Task: estimate the r²SCAN+D3(BJ) result for monoclinic HfSnS₃Se (space group No. 8).
Answer: mean distance from the Sn site to its 6 nearest neighbours 2.597 Å

Q: What does r²SCAN+D3(BJ) give for monoclinic Hf₂SnSe₄Te₂ (space group No. 12)?
A: The mean distance from the Sn site to its 6 nearest neighbours is 2.725 Å.

Task: estimate the r²SCAN+D3(BJ) result for NbSnS4 (space group P2/m).
Answer: mean distance from the Sn site to its 6 nearest neighbours 2.586 Å

Task: estimate the r²SCAN+D3(BJ) result for monoclinic SnSeTe (space group No. 11).
Answer: mean distance from the Sn site to its 6 nearest neighbours 2.948 Å